Simulation summary

Calculations on the reaction Ge2H6(g) → Ge2H5* + H* (dissociative adsorption) at the two atoms of the upper terrace's last dimer (bare Si and bare Si) on otherwise H-covered Si(001)-2×1 with rebonded SB steps (4.73 nm² cell) with r2SCAN+rVV10 yield a transition-state interatomic distance of the Ge–Si bond made in the reaction of 3.07 angstrom, a transition-state interatomic distance of the H–Si bond made in the reaction of 1.60 angstrom, a TS bond length of the Ge–H bond that is cleaved of 1.79 angstrom and a ν<sub>i</sub>(TS), lower bound of 126 cm^-1.